Computed values

a-In–Ga–Zn–O with cation ratio In:Ga:Zn = 1:3:2, O atom (neighbours Zn at 1.93 Å (which has 4 O), Zn at 1.96 Å (4 O), Ga at 2.00 Å (5 O), Ga at 2.08 Å (5 O); 2.51 Å from the defect) at interstitial H (charge -1; as H on metal; nearest metals Ga at 1.6 Å, Zn at 2.3 Å, Zn at 2.4 Å, Ga at 2.7 Å and Zn at 3.1 Å)
functional: HSE06 ΔSCF on r2SCAN geometries
remark: not checked against measurements; a learned potential made the glass; usually not the lowest form at this charge; without the cell's charged background, about 0.2 eV higher per unit of positive charge
O 1s binding energy relative to the average for oxygen in the defect-free film: -0.41 eV